crystal; space group; theory; mean surface energy of the equilibrium shape [J/m²]; share of the equilibrium shape on its main form of face [%]; flatness of the equilibrium shape; elongation of the equilibrium shape; sphericity of the equilibrium shape; formation energy of a 5 nm particle [eV per atom]
BiAc2O2; I4/mmm; DFT-r2SCAN; 0.67; 49; 1; 1.08; 0.90; -2.737
OsRa2O6; Fm-3m; DFT-r2SCAN; 0.31; 100; 1; 1; 0.85; -1.992
Y2C3N6; R-3c; DFT-r2SCAN; 0.56; 93; 1; 1.72; 0.79; -0.842
HfS2; Pnma; r2SCAN+rVV10; 0.49; 53; 2.7; 1.22; 0.76; -1.685
Ni8Fe9Te4; P4/m; DFT-r2SCAN; 0.92; 56; 1; 1.48; 0.88; 0.113
Ni6Sm4Si6I; P-4m2; DFT-r2SCAN; 0.75; 64; 3.68; 1; 0.70; -0.744
HgHfB; P-3m1; DFT-r2SCAN; 1.45; 31; 1.45; 1; 0.92; -0.393
2H-NbTe2; -; r2SCAN+rVV10; 0.37; 56; 3.12; 1; 0.75; -0.442